Calculated properties

formula	system	theory	remark	result
α-In2Se3-type In2S3 bilayer with the fourfold sides facing outward, sliding AbBcA BaCcB → AbBcA CbAaC	P = 8 GPa along the layer normal, ABC notation starting at the bottom, uppercase for anion sites	DFT (LDA)	not checked against measurements; a layer's own planes slip at some shifts, so it may keep its form only by symmetry	unit-cell parameter frozen at the single-layer value 3.824 Å; change in the electrostatic potential step (top vacuum minus bottom vacuum) -90.3 mV; switchable P_2D (half the absolute change in vertical dipole per area) 0.400 pC/m
amorphous In-Zn mixed oxide with a molar In-to-Zn ratio of 5:1	O atom (bonded to 4 In; 3.48 Å from the defect) at interstitial H (charge +1; as a hydroxyl; nearest metals In at 2.6 Å, In at 2.7 Å, In at 2.7 Å, In at 2.8 Å and In at 2.8 Å)	DFT-r2SCAN	such values missed their lab check; a learned potential made the glass; the sign means little, as η is near 1	¹⁷O quadrupole coupling C_Q (eQV_zz/h) -1.86 MHz; electric field gradient asymmetry parameter 0.94